Computed values

According to r2SCAN+U, Tutton salt Rb₂Co(SO₄)₂·6H₂O has a mean Rb Bader volume of 27.1 Å³, a mean Co Bader volume of 9.4 Å³, a mean H Bader volume of 1.7 Å³, a mean S Bader volume of 3.6 Å³ and a mean O Bader volume of 17.6 Å³.
At the r²SCAN level, Ge₂NbO₈Y (I4̄m2) shows a mean Y Bader volume of 11.2 Å³, a mean Ge Bader volume of 8.0 Å³, a mean Nb Bader volume of 9.0 Å³ and a mean O Bader volume of 13.3 Å³.
According to r2SCAN+U+rVV10, AgBr₅CuTl₂ (Cmc2₁) has a mean Tl Bader volume of 28.0 Å³, a mean Ag Bader volume of 19.1 Å³, a mean Cu Bader volume of 14.5 Å³ and a mean Br Bader volume of 31.7 Å³.
According to r²SCAN, Ba3Pd3Ga8 (Immm) has a mean Ba Bader volume of 26.8 Å³, a mean Pd Bader volume of 22.8 Å³ and a mean Ga Bader volume of 20.9 Å³.
According to r2SCAN+U, Cl₁₆Ti₇ (P2₁/c) has a mean Ti Bader volume of 11.1 Å³ and a mean Cl Bader volume of 29.7 Å³.
At the r²SCAN level, CoNiZr₂ (P2₁/m) shows a mean Zr Bader volume of 14.6 Å³, a mean Co Bader volume of 18.2 Å³ and a mean Ni Bader volume of 18.0 Å³.
According to r2SCAN+rVV10, AuBa₈N₂ (C2/c) has a mean Ba Bader volume of 56.1 Å³, a mean Au Bader volume of 54.7 Å³ and a mean N Bader volume of 24.4 Å³.
At the r²SCAN level, Cr₇C₃ (heptachromium tricarbide) (Pnma) shows a mean Cr Bader volume of 9.4 Å³ and a mean C Bader volume of 9.4 Å³.
According to r²SCAN, AgCu₃ (C2/c) has a mean Cu Bader volume of 12.2 Å³ and a mean Ag Bader volume of 15.4 Å³.
According to r²SCAN, CeLiPu₂S₄ (P2/m) has a mean Li Bader volume of 4.1 Å³, a mean Ce Bader volume of 20.4 Å³, a mean Pu Bader volume of 21.2 Å³ and a mean S Bader volume of 28.7 Å³.
According to r²SCAN, ZrNb2P (Cmcm) has a mean Zr Bader volume of 15.7 Å³, a mean Nb Bader volume of 18.2 Å³ and a mean P Bader volume of 18.8 Å³.
According to r²SCAN, Hg₂Mo₅O₁₆ (P2/c) has a mean Hg Bader volume of 25.8 Å³, a mean Mo Bader volume of 9.4 Å³ and a mean O Bader volume of 14.7 Å³.
According to r²SCAN, AuCa₂Si₃ (Fmmm) has a mean Ca Bader volume of 14.0 Å³, a mean Au Bader volume of 30.1 Å³ and a mean Si Bader volume of 23.1 Å³.
At the r²SCAN level, A15 tantalum shows a mean Ta Bader volume of 18.5 Å³.
According to r2SCAN+rVV10, Ba2NiNpS5 (Cmc21) has a mean Ba Bader volume of 25.8 Å³, a mean Ni Bader volume of 12.8 Å³, a mean Np Bader volume of 19.3 Å³ and a mean S Bader volume of 29.3 Å³.
At the r²SCAN level, Cu₅Mg₆Pt (Cmmm) shows a mean Mg Bader volume of 5.7 Å³, a mean Pt Bader volume of 31.7 Å³ and a mean Cu Bader volume of 23.4 Å³.
At the r²SCAN level, AuO₂Sc (R3̄m) shows a mean Au Bader volume of 21.6 Å³, a mean Sc Bader volume of 8.4 Å³ and a mean O Bader volume of 12.6 Å³.
At the r²SCAN level, Pd₂Pt₃Zn₂ (C2/m) shows a mean Pd Bader volume of 15.0 Å³, a mean Pt Bader volume of 16.8 Å³ and a mean Zn Bader volume of 10.7 Å³.
According to r²SCAN, CuF₆Fr₂Rb (Fm3̄m) has a mean Fr Bader volume of 37.7 Å³, a mean Rb Bader volume of 23.3 Å³, a mean Cu Bader volume of 7.0 Å³ and a mean F Bader volume of 14.9 Å³.
At the r2SCAN+rVV10 level, B₂Cl₈Sr (C2/c) shows a mean Sr Bader volume of 18.5 Å³, a mean B Bader volume of 2.5 Å³ and a mean Cl Bader volume of 30.6 Å³.
According to r²SCAN, Ba₃O₁₂Sb₂SrY₂ (R3) has a mean Ba Bader volume of 22.5 Å³, a mean Sr Bader volume of 17.6 Å³, a mean Y Bader volume of 11.8 Å³, a mean Sb Bader volume of 8.7 Å³ and a mean O Bader volume of 14.1 Å³.
According to r2SCAN+rVV10, AlClI₂ (Cm) has a mean Al Bader volume of 6.3 Å³, a mean I Bader volume of 50.5 Å³ and a mean Cl Bader volume of 38.4 Å³.
According to r²SCAN, LaPt3Si (I4mm) has a mean La Bader volume of 19.4 Å³, a mean Pt Bader volume of 21.5 Å³ and a mean Si Bader volume of 9.2 Å³.
According to r²SCAN, PtRh₂Y₃Zn₃ (P6̄2m) has a mean Y Bader volume of 15.1 Å³, a mean Rh Bader volume of 25.8 Å³, a mean Pt Bader volume of 25.0 Å³ and a mean Zn Bader volume of 16.3 Å³.